Computed values

formula; symmetry; functional; cell volume per atom [Å³ per atom]
ordered In0.5Ga0.5N; Pmmn; GFN1-xTB (tight binding); 14.5